First-principles data

Formula & Method & Remark & Result \\
\hline
In0.125Ga0.875As/Al0.625Ga0.375As0.625Sb0.375 on In0.125Ga0.875As(001) & HSE06 + SOC & - & electron barrier from In0.125Ga0.875As into Al0.625Ga0.375As0.625Sb0.375 0.495 eV; hole barrier from In0.125Ga0.875As into Al0.625Ga0.375As0.625Sb0.375 -0.149 eV; calculated energy gap of In0.125Ga0.875As 1.051 eV; calculated energy gap of Al0.625Ga0.375As0.625Sb0.375 1.398 eV \\
Sr0.5Pb0.5TiO3/strontium titanate grown on NaTaO3(001) & a dielectric-dependent hybrid + SOC & this method failed a lab check: barrier for electrons & electron barrier from Sr0.5Pb0.5TiO3 into SrTiO3 0.055 eV \\
Al0.375Ga0.625P0.625Sb0.375/In0.1875Al0.75Ga0.0625As grown on GaAs0.625Sb0.375(001) & HSE06 + SOC & - & electron barrier from Al0.375Ga0.625P0.625Sb0.375 into In0.1875Al0.75Ga0.0625As 0.088 eV; hole barrier from Al0.375Ga0.625P0.625Sb0.375 into In0.1875Al0.75Ga0.0625As 0.441 eV; calculated energy gap of Al0.375Ga0.625P0.625Sb0.375 1.288 eV; calculated energy gap of In0.1875Al0.75Ga0.0625As 1.818 eV \\
HgCdS (Hg fraction 0.3125)/Cd0.25Mg0.75S0.4375Se0.5625 grown on InP(001) & HSE06 + SOC & - & electron barrier from Hg0.3125Cd0.6875S into Cd0.25Mg0.75S0.4375Se0.5625 1.245 eV; hole barrier from Hg0.3125Cd0.6875S into Cd0.25Mg0.75S0.4375Se0.5625 0.387 eV; calculated energy gap of Hg0.3125Cd0.6875S 1.474 eV; calculated energy gap of Cd0.25Mg0.75S0.4375Se0.5625 3.106 eV \\
AlGaSb (Al fraction 0.6875)/InAsSb (Sb fraction 0.1875) grown on InAs(001) & HSE06 + SOC & - & electron barrier from Al0.6875Ga0.3125Sb into InAs0.8125Sb0.1875 -1.316 eV; hole barrier from Al0.6875Ga0.3125Sb into InAs0.8125Sb0.1875 0.130 eV; calculated energy gap of Al0.6875Ga0.3125Sb 1.298 eV; calculated energy gap of InAs0.8125Sb0.1875 0.112 eV \\
Mg0.125Zn0.875O/Mg0.25Zn0.75O on ZnO(0001) & HSE06 + SOC & - & electron barrier from Mg0.125Zn0.875O into Mg0.25Zn0.75O 0.179 eV; calculated energy gap of Mg0.125Zn0.875O 2.743 eV; calculated energy gap of Mg0.25Zn0.75O 3.037 eV \\
germanium/Al0.125Ga0.875P0.8125Sb0.1875 grown on Ge(110) & HSE06 + SOC & this method failed a lab check: barrier for electrons & electron barrier from Ge into Al0.125Ga0.875P0.8125Sb0.1875 0.288 eV \\
InGaSb (In fraction 0.0625)/AlGaSb (Al fraction 0.125) grown on In0.0625Ga0.9375Sb(001) & HSE06 + SOC & - & electron barrier from In0.0625Ga0.9375Sb into Al0.125Ga0.875Sb 0.141 eV; hole barrier from In0.0625Ga0.9375Sb into Al0.125Ga0.875Sb 0.053 eV; calculated energy gap of In0.0625Ga0.9375Sb 0.478 eV; calculated energy gap of Al0.125Ga0.875Sb 0.671 eV \\
InGaP (In fraction 0.4375)/InAlP (In fraction 0.625) grown on GaAs(110) & HSE06 + SOC & - & electron barrier from In0.4375Ga0.5625P into In0.625Al0.375P 0.036 eV; hole barrier from In0.4375Ga0.5625P into In0.625Al0.375P 0.101 eV; calculated energy gap of In0.4375Ga0.5625P 1.942 eV; calculated energy gap of In0.625Al0.375P 2.078 eV \\
InAsP (P fraction 0.9375)/InGaAs (In fraction 0.5) grown on InP(001) & HSE06 + SOC & - & electron barrier from InAs0.0625P0.9375 into In0.5Ga0.5As -0.263 eV; hole barrier from InAs0.0625P0.9375 into In0.5Ga0.5As -0.394 eV; calculated energy gap of InAs0.0625P0.9375 1.309 eV; calculated energy gap of In0.5Ga0.5As 0.652 eV \\
Hg0.3125Cd0.4375Mg0.25S/ZnMgS (Zn fraction 0.1875) grown on GaAs(001) & HSE06 + SOC & - & electron barrier from Hg0.3125Cd0.4375Mg0.25S into Zn0.1875Mg0.8125S 1.498 eV; hole barrier from Hg0.3125Cd0.4375Mg0.25S into Zn0.1875Mg0.8125S 0.804 eV; calculated energy gap of Hg0.3125Cd0.4375Mg0.25S 1.857 eV; calculated energy gap of Zn0.1875Mg0.8125S 4.159 eV \\
potassium niobate/lead metastannate grown on LaScO3(001) & a dielectric-dependent hybrid + SOC & this method failed a lab check: barrier for electrons & electron barrier from KNbO3 into PbSnO3 0.587 eV \\